According to r2SCAN, an O atom (bonded to 1 In and 2 Ga; 2.74 Å from the defect) at an O vacancy holding two H (charge 0; as two H on metals; the missing O was bonded to 2 In and 1 Ga; nearest metals Ga at 1.8 Å, In at 2.3 Å, In at 2.4 Å, Ga at 3.2 Å and Ga at 3.4 Å) in a-InGaZnO4 at a low density of 5.24 g/cm³ (remark: not checked against measurements; a learned potential made the glass; with the core hole its sign may differ) has an O 1s binding energy shift without final-state effects, relative to the O average in the defect-free film of 0.25 eV and an initial-state O 1s core-level shift (CLS) from the same atom's binding energy in the pristine structure of 0.15 eV.

At the r2SCAN level, an O atom (neighbours Ga at 1.85 Å (which has 4 O), In at 2.14 Å (4 O), Zn at 2.14 Å (4 O), Zn at 2.16 Å (5 O); 2.4 Å from the defect) at an O vacancy (charge +2; the missing O was bonded to 1 In, 1 Ga and 2 Zn; nearest metals In at 2.4 Å, Zn at 2.5 Å, Zn at 2.8 Å, Ga at 3.0 Å and Ga at 3.3 Å) in non-crystalline In–Ga–Zn oxide with [In]:[Ga]:[Zn] = 1:3:2 (remark: not checked against measurements; a learned potential made the glass; without the cell's charged background, about 0.2 eV higher per unit of positive charge; with the core hole its sign may differ) shows an O 1s binding energy shift without final-state effects, relative to the O average in the defect-free film of 0.61 eV and an initial-state O 1s core-level shift (CLS) from the same atom's binding energy in the pristine structure of 0.65 eV.